DFT results

- Ti2CoIrGe2 (Pmc21, No. 26): r2SCAN meta-GGA formation enthalpy -0.7 eV per atom
- HgZn3S4 (R3m, No. 160): DFT-LDA calculated widest band gap in the vicinity of the Fermi level 0.349 eV, calculated ε(lowest unoccupied) − ε(highest occupied) 0.349 eV